{"formula": "W", "sg": "Im-3m", "case": "ordered alloy with Sc substituting for 1 of 16 W atoms, neutral W15Sc supercell, space group Pm-3m", "xc": "r²SCAN", "remark": "good to about 1 Å³", "solute-induced change in volume ΔV per atom of scandium, referenced to the pure matrix [Å3]": 2.1}